Calculated properties

| formula | space group | functional | result | experimental value |
|---|---|---|---|---|
| Ru$_4$TaLaGe$_3$ | I4mm, No. 107 | DFT (r2SCAN) | net magnetization 0.00 μB per atom | - |
| CuBi$_2$CsS$_4$ | P$\bar{3}$m1, No. 164 | hybrid DFT (HSE06) | computed smallest valence-to-conduction band separation at the same k-point 2.56 eV | - |
| SnSrNa$_2$I$_6$ | P2$_1$/m, No. 11 | DFT (r2SCAN) | average volume per atom 49.5 Å³/atom | - |
| calcium zirconium borate | P6$_3$/m, No. 176 | DFT (r2SCAN) | heat of formation -3.15 eV/atom | - |
| NaBiAl2O6 | R3 | hybrid DFT (HSE06) | computed band gap 2.26 eV | - |
| Cu$_2$Sr$_3$O$_4$I$_2$ | I4/mmm, No. 139 | r2SCAN+rVV10 | heat of formation -2.00 eV/atom | - |
| technetium tetrachloride | Fdd2, No. 43 | r2SCAN+rVV10 | largest atom-resolved magnetic moment 1.76 μ_B; spontaneous magnetization 0.00 T; energy by which FM order is favored over the best competing order -43 meV per magnetic atom | - |
| cesium iodide | Fm$\bar{3}$m, No. 225 | hybrid DFT (HSE06) | computed band gap 4.99 eV | CsI (Pm-3m): band gap = 6.1 eV (300 K, Tl-activated scintillator) |